With DFT (PBEsol), we obtain for MoRbF6 (space group No. 148) a second-order elastic constant C13 of 4.25 GPa, a second-order elastic constant C33 of 23.23 GPa, a second-order elastic constant C44 of 3.66 GPa, a largest atomic spin magnetic moment of 0.598 Bohr magnetons, a Voigt-Reuss-Hill Poisson ratio ν_VRH of 0.271 and a longitudinal sound speed in the polycrystalline material of 2.229 km s⁻¹.
With rVV10, we obtain for MgSnSeTe (space group No. 186) a second-order elastic constant C13 of 16.25 GPa, a second-order elastic constant C33 of 48.68 GPa, a second-order elastic constant C44 of 6.01 GPa and a Voigt-Reuss-Hill Poisson ratio ν_VRH of 0.348.
With DFT (PBEsol), we obtain for BaPd2Si (space group R-3m) a second-order elastic constant C13 of 43.92 GPa, a second-order elastic constant C33 of 101.5 GPa, a second-order elastic constant C44 of 13.71 GPa, an isotropically averaged Drude plasma energy of 5.703 eV, an in-plane Drude plasma frequency of 6.828 eV and a (ρλ)_avg over directions of 11.56 10⁻¹⁶ Ω m².
Calculations on AlGaSc2N4 (space group No. 123) with DFT (PBEsol) yield a second-order elastic constant C13 of 131.6 GPa, a second-order elastic constant C33 of 373.4 GPa, a second-order elastic constant C44 of 176.1 GPa, a Voigt-Reuss-Hill Poisson ratio ν_VRH of 0.205, a longitudinal sound speed in the polycrystalline material of 9.323 km s⁻¹ and an isotropic aggregate VS of 5.679 km s⁻¹.
With DFT (PBEsol), we obtain for AgAuPtY (space group No. 119) a second-order elastic constant C13 of 119.4 GPa, a second-order elastic constant C33 of 208.8 GPa, a second-order elastic constant C44 of 63.84 GPa, a Voigt-Reuss-Hill Poisson ratio ν_VRH of 0.353, a longitudinal sound speed in the polycrystalline material of 3.806 km s⁻¹ and an isotropic aggregate VS of 1.812 km s⁻¹.
With DFT (PBEsol), we obtain for TaGeSe2 (space group No. 187) a second-order elastic constant C13 of 25.99 GPa, a second-order elastic constant C33 of 193.7 GPa, a second-order elastic constant C44 of 9.34 GPa, an isotropically averaged Drude plasma energy of 3.841 eV, an in-plane Drude plasma frequency of 4.427 eV and a c-axis Drude plasma frequency of 2.247 eV.
Calculations on Mg2Ge3S3Se2 (space group No. 166) with DFT (PBEsol) yield a second-order elastic constant C13 of 47.37 GPa, a second-order elastic constant C33 of 110.4 GPa, a second-order elastic constant C44 of 51.85 GPa, a Voigt-Reuss-Hill Poisson ratio ν_VRH of 0.245, a longitudinal sound speed in the polycrystalline material of 5.400 km s⁻¹ and an isotropic aggregate VS of 3.137 km s⁻¹.
Calculations on InAl2P2Bi (space group No. 119) with DFT (PBEsol) yield a second-order elastic constant C13 of 47.61 GPa, a second-order elastic constant C33 of 91.92 GPa, a second-order elastic constant C44 of 40.25 GPa, a Voigt-Reuss-Hill Poisson ratio ν_VRH of 0.281, a longitudinal sound speed in the polycrystalline material of 4.703 km s⁻¹ and an isotropic aggregate VS of 2.596 km s⁻¹.
With optPBE-vdW, we obtain for AgZn2AlTe4 (space group I-42m) a second-order elastic constant C13 of 34.34 GPa, a second-order elastic constant C33 of 56.64 GPa, a second-order elastic constant C44 of 24.75 GPa, a Voigt-Reuss-Hill Poisson ratio ν_VRH of 0.310, a longitudinal sound speed in the polycrystalline material of 3.558 km s⁻¹ and an isotropic aggregate VS of 1.868 km s⁻¹.
Calculations on Sr2CaTe3 (space group P-3m1) with DFT (PBEsol) yield a second-order elastic constant C13 of 26.56 GPa, a second-order elastic constant C33 of 58.56 GPa, a second-order elastic constant C44 of 30.83 GPa, a Voigt-Reuss-Hill Poisson ratio ν_VRH of 0.246, a longitudinal sound speed in the polycrystalline material of 3.750 km s⁻¹ and an isotropic aggregate VS of 2.177 km s⁻¹.
With DFT (PBEsol), we obtain for AlGa2In2P5 (space group No. 119) a second-order elastic constant C13 of 58.61 GPa, a second-order elastic constant C33 of 115.1 GPa, a second-order elastic constant C44 of 52.98 GPa, a Voigt-Reuss-Hill Poisson ratio ν_VRH of 0.273, a Vickers hardness (empirical model) of 6.241 GPa and a longitudinal sound speed in the polycrystalline material of 5.664 km s⁻¹.
With vdW-DF-cx, we obtain for CsMg4PAs2 (space group P4/mmm) a second-order elastic constant C13 of 12.64 GPa, a second-order elastic constant C33 of 45.66 GPa, a second-order elastic constant C44 of 15.30 GPa, a Voigt-Reuss-Hill Poisson ratio ν_VRH of 0.209, a longitudinal sound speed in the polycrystalline material of 4.330 km s⁻¹ and an isotropic aggregate VS of 2.626 km s⁻¹.
Calculations on GaNi2Mg (space group No. 123) with vdW-DF2 yield a second-order elastic constant C13 of 82.24 GPa, a second-order elastic constant C33 of 114.9 GPa, a second-order elastic constant C44 of 57.92 GPa, an isotropically averaged Drude plasma energy of 6.092 eV, an in-plane Drude plasma frequency of 6.475 eV and a c-axis Drude plasma frequency of 5.241 eV.
Calculations on AlHfC2 (space group No. 123) with DFT (PBEsol) yield a second-order elastic constant C13 of 111.8 GPa, a second-order elastic constant C33 of 361.6 GPa, a second-order elastic constant C44 of 86.20 GPa, an isotropically averaged Drude plasma energy of 5.564 eV, an in-plane Drude plasma frequency of 4.796 eV and a c-axis Drude plasma frequency of 6.847 eV.
With DFT (PBEsol), we obtain for GaCu4Fe3 (space group No. 123) a second-order elastic constant C13 of 144.9 GPa, a second-order elastic constant C33 of 226.9 GPa, a second-order elastic constant C44 of 99.39 GPa, a largest atomic spin magnetic moment of 2.681 Bohr magnetons, a Voigt-Reuss-Hill Poisson ratio ν_VRH of 0.325 and a longitudinal sound speed in the polycrystalline material of 5.425 km s⁻¹.
Calculations on Al2TeSe (space group No. 160) with PBEsol+D3 yield a second-order elastic constant C13 of 14.60 GPa, a second-order elastic constant C33 of 41.74 GPa, a second-order elastic constant C44 of 10.77 GPa and a Voigt-Reuss-Hill Poisson ratio ν_VRH of 0.262.
Calculations on PbBaTe2 (space group No. 166) with DFT (LDA) yield a second-order elastic constant C13 of 34.39 GPa, a second-order elastic constant C33 of 59.40 GPa, a second-order elastic constant C44 of 36.97 GPa, a Voigt-Reuss-Hill Poisson ratio ν_VRH of 0.280, a longitudinal sound speed in the polycrystalline material of 3.186 km s⁻¹ and an isotropic aggregate VS of 1.761 km s⁻¹.
Calculations on In2AlP2As (space group I-4m2) with DFT (PBEsol) yield a second-order elastic constant C13 of 54.00 GPa, a second-order elastic constant C33 of 95.36 GPa, a second-order elastic constant C44 of 43.49 GPa, a Voigt-Reuss-Hill Poisson ratio ν_VRH of 0.291, a Vickers hardness (empirical model) of 5.065 GPa and a longitudinal sound speed in the polycrystalline material of 5.052 km s⁻¹.
Calculations on BaPtGa (space group P-6m2) with BLYP yield a second-order elastic constant C13 of 32.62 GPa, a second-order elastic constant C33 of 60.83 GPa, a second-order elastic constant C44 of 13.52 GPa, a Voigt-Reuss-Hill Poisson ratio ν_VRH of 0.387, a longitudinal sound speed in the polycrystalline material of 2.904 km s⁻¹ and an isotropic aggregate VS of 1.245 km s⁻¹.
With DFT (PBEsol), we obtain for Ga4InP2As3 (space group No. 160) a second-order elastic constant C13 of 35.44 GPa, a second-order elastic constant C33 of 146.0 GPa, a second-order elastic constant C44 of 36.70 GPa, a Voigt-Reuss-Hill Poisson ratio ν_VRH of 0.254, a Vickers hardness (empirical model) of 6.302 GPa and a longitudinal sound speed in the polycrystalline material of 5.041 km s⁻¹.
Calculations on In2CuPd (space group No. 123) with DFT (PBEsol) yield a second-order elastic constant C13 of 108.0 GPa, a second-order elastic constant C33 of 138.3 GPa, a second-order elastic constant C44 of 51.75 GPa, an isotropically averaged Drude plasma energy of 6.933 eV, an in-plane Drude plasma frequency of 6.945 eV and a c-axis Drude plasma frequency of 6.910 eV.
Calculations on Ni3PtAu4 (space group R-3m) with DFT (PBEsol) yield a second-order elastic constant C13 of 147.7 GPa, a second-order elastic constant C33 of 313.9 GPa, a second-order elastic constant C44 of 58.79 GPa, a largest normal-mode wavenumber at the simulation cell's Brillouin-zone center of 227.5 cm^-1, a largest atomic spin magnetic moment of 0.373 Bohr magnetons and an energy of mixing ΔE_mix (reference states: PtAu and NiAu, both in space group R-3m) of -3.174 meV per atom.
With DFT (PBEsol), we obtain for AgBa2As (space group No. 166) a second-order elastic constant C13 of 17.82 GPa, a second-order elastic constant C33 of 25.53 GPa, a second-order elastic constant C44 of 16.56 GPa, a Voigt-Reuss-Hill Poisson ratio ν_VRH of 0.281, a longitudinal sound speed in the polycrystalline material of 2.786 km s⁻¹ and an isotropic aggregate VS of 1.539 km s⁻¹.
With DFT (PBEsol), we obtain for Zr2HfSc (space group No. 123) a second-order elastic constant C13 of 70.69 GPa, a second-order elastic constant C33 of 124.7 GPa, a second-order elastic constant C44 of 53.88 GPa, an isotropically averaged Drude plasma energy of 5.036 eV, an in-plane Drude plasma frequency of 5.135 eV and a c-axis Drude plasma frequency of 4.832 eV.
With DFT (PBEsol), we obtain for CdLiCsS2 (space group No. 119) a second-order elastic constant C13 of 15.51 GPa, a second-order elastic constant C33 of 41.58 GPa, a second-order elastic constant C44 of 13.12 GPa, a Voigt-Reuss-Hill Poisson ratio ν_VRH of 0.248, a longitudinal sound speed in the polycrystalline material of 3.439 km s⁻¹ and an isotropic aggregate VS of 1.990 km s⁻¹.
With DFT (PBEsol), we obtain for Ag2BeGeS4 (space group No. 82) a second-order elastic constant C13 of 63.75 GPa, a second-order elastic constant C33 of 88.46 GPa, a second-order elastic constant C44 of 26.74 GPa, a Voigt-Reuss-Hill Poisson ratio ν_VRH of 0.357, a longitudinal sound speed in the polycrystalline material of 4.840 km s⁻¹ and an isotropic aggregate VS of 2.284 km s⁻¹.
With DFT (PBEsol), we obtain for InSc2Mg (space group No. 123) a second-order elastic constant C13 of 55.56 GPa, a second-order elastic constant C33 of 85.40 GPa, a second-order elastic constant C44 of 62.86 GPa, an isotropically averaged Drude plasma energy of 3.328 eV, an in-plane Drude plasma frequency of 3.586 eV and a c-axis Drude plasma frequency of 2.740 eV.
Calculations on Ta2Mn (space group I4/mmm) with DFT (PBEsol) yield a second-order elastic constant C13 of 169.9 GPa, a second-order elastic constant C33 of 370.8 GPa, a second-order elastic constant C44 of 94.51 GPa, a Voigt-Reuss-Hill Poisson ratio ν_VRH of 0.314, a longitudinal sound speed in the polycrystalline material of 4.980 km s⁻¹ and an isotropic aggregate VS of 2.591 km s⁻¹.
Calculations on LaFrS2 (space group No. 194) with DFT (PBEsol) yield a second-order elastic constant C13 of 24.79 GPa, a second-order elastic constant C33 of 68.70 GPa, a second-order elastic constant C44 of 19.21 GPa, a Voigt-Reuss-Hill Poisson ratio ν_VRH of 0.281, a longitudinal sound speed in the polycrystalline material of 3.508 km s⁻¹ and an isotropic aggregate VS of 1.936 km s⁻¹.
With DFT (PBEsol), we obtain for TlAg2PBr6 (space group No. 148) a second-order elastic constant C13 of 6.06 GPa, a second-order elastic constant C33 of 15.76 GPa, a second-order elastic constant C44 of 6.63 GPa, a Voigt-Reuss-Hill Poisson ratio ν_VRH of 0.267, a longitudinal sound speed in the polycrystalline material of 2.101 km s⁻¹ and an isotropic aggregate VS of 1.185 km s⁻¹.
With DFT (PBEsol), we obtain for AlRh2Nb (space group No. 123) a second-order elastic constant C13 of 171.7 GPa, a second-order elastic constant C33 of 346.7 GPa, a second-order elastic constant C44 of 133.7 GPa, an isotropically averaged Drude plasma energy of 6.313 eV, an in-plane Drude plasma frequency of 6.175 eV and a c-axis Drude plasma frequency of 6.580 eV.
Calculations on YKPo2 (space group No. 194) with DFT (PBEsol) yield a second-order elastic constant C13 of 16.19 GPa, a second-order elastic constant C33 of 43.44 GPa, a second-order elastic constant C44 of 16.30 GPa, a Voigt-Reuss-Hill Poisson ratio ν_VRH of 0.256, a longitudinal sound speed in the polycrystalline material of 2.770 km s⁻¹ and an isotropic aggregate VS of 1.585 km s⁻¹.